DFT results

Task: estimate the DFT (r2SCAN) result for B2 TiTc.
Answer: electron-phonon resistivity at 300 K 8 μΩ-cm

Task: estimate the DFT-PBEsol result for CaIrH₃ [Pm3̄m].
Answer: electron-phonon resistivity at 300 K 2 μΩ-cm

Task: estimate the DFT-PBEsol result for LiSrSnGe [Cmcm].
Answer: electron-phonon resistivity at 300 K 25 μΩ-cm

Task: estimate the DFT-PBEsol result for TiNbCu₂Ga₄ [I4/mmm].
Answer: electron-phonon resistivity at 300 K 12 μΩ-cm

Q: What does DFT-PBEsol give for LaZn₂Ga₂ [I4/mmm]?
A: The electron-phonon resistivity at 300 K is 16 μΩ-cm.

Q: What does DFT (r2SCAN) give for LaTiSn₃ [P6₃/mmc]?
A: The electron-phonon resistivity at 300 K is 41 μΩ-cm.

Task: estimate the DFT (r2SCAN) result for SrCoSi [P4/nmm].
Answer: electron-phonon resistivity at 300 K 18 μΩ-cm

Task: estimate the DFT (r2SCAN) result for Li₃WAl₄ [Im3̄m].
Answer: electron-phonon resistivity at 300 K 25 μΩ-cm

Task: estimate the DFT (r2SCAN) result for SrIrSi [P4/nmm].
Answer: electron-phonon resistivity at 300 K 24 μΩ-cm